Simulation summary

Formula  Case  Method  Remark  Φ_(surface+adsorbate) [eV]
O(2×1)/Mo(110) with threefold-hollow adsorption at θ_O = 0.5  adsorbed product of the step HfCl4 → HfCl3* + Cl*, adsorbate coverage of 0.89 per nm²  r2SCAN on r2SCAN+rVV10 geometries  the product may have lower forms  5.23
bare Ru(0001)  intact adsorbed N2O, coverage 0.99 per nm²  r2SCAN on r2SCAN+rVV10 geometries  at best metastable, as a reacted form is lower  5.42